DFT (r2SCAN) gives monoclinic Pb2UP2O10 (No. 12) an avg. NN distance at the Pb site (12 neighbors) of 2.956 angstrom.
rev-vdW-DF2 gives monoclinic TaMo<sub>2</sub>S<sub>3</sub>Se<sub>3</sub> (Cm) a formation energy of -0.81 eV atom⁻¹.
HISS predicts that Mn2CoS2O4 (Cm) (+1.6% uniaxial strain along [010]) (remark: doubtful: the k-mesh, or the interpolation on it, may be too coarse) has a magnetic moment of 0.70 Bohr magnetons per atom.
DFT (r2SCAN) gives CuPt-ordered GaP<sub>0.5</sub>As<sub>0.5</sub> (R3m) a min. optical phonon freq. at Γ (imag. as negative) of 75.86 cm⁻¹.